crystal & case & method & remark & result \\
\hline
a-Si$_{2}$N$_{2}$O & sulfur atom occupying an oxygen site (S$_{O}$) & hybrid DFT (HSE06) & this method failed its lab check in oxides; a learned potential made the glass; the carrier often lies away from the defect & standard deviation over sites of the transition level above valence band (+1/0) 0.42 eV; standard deviation over sites of the transition level above valence band (0/-1) 0.52 eV \\
a-ZrO$_{2}$ & yttrium atom occupying a zirconium site (Y$_{Zr}$) & hybrid DFT (HSE06) & this method failed its lab check; a learned potential made the glass; the carrier often lies away from the defect & standard deviation over sites of the transition level above valence band (0/-1) 0.15 eV \\
a-SiO$_{2}$ & titanium in an interstitial position (Ti$_{i}$) & hybrid DFT (HSE06) & this method failed its lab check; a learned potential made the glass; HSE06 spreads holes too much in silica & standard deviation over sites of the transition level above valence band (+2/+1) 0.29 eV; standard deviation over sites of the transition level above valence band (+1/0) 0.56 eV; standard deviation over sites of the transition level above valence band (+2/0) 0.31 eV \\
a-WO$_{3}$ & silver in an interstitial position (Ag$_{i}$) & hybrid DFT (HSE06) & this method failed its lab check; a learned potential made the glass & standard deviation over sites of the transition level above valence band (+2/+1) 0.16 eV \\